DFT results

[PBEsol] ZrPtGe [No. 189]: K_0 = 184 GPa